A neutral Se vacancy (V_{Se}) (site 6 of 6) in ordered Sn0.75Ge0.25S0.5Se1.5 (P3m1, trigonal) (36-atom cell, from the pure elements) was studied in rev-vdW-DF2, where its E_form equals 0.25 eV.

Al3Fe5 (Im-3m, cubic) was studied in DFT-PBEsol, where its density of states within about 0.4 eV of the Fermi energy equals 1.024 states/eV per atom, its spin polarization near the Fermi level equals -28.31 % and its maximum local spin moment equals 2.151 Bohr magnetons.

AlPt3Sc2 (R-3m, rhombohedral) was studied in DFT-HSE06, where its density of states within about 0.4 eV of the Fermi energy equals 0.370 states/eV per atom.

MAX-phase CGaTi2 was studied in DFT (LDA), where its density of states within about 0.2 eV of the Fermi energy equals 0.350 states/eV per atom.